Simulation summary

Compound, Method, Calculated band gap [eV], observed
vacancy-ordered double perovskite Cs2SnCl6, r2SCAN meta-GGA, 3.19, band gap 3.9 eV (vacancy-ordered double perovskite)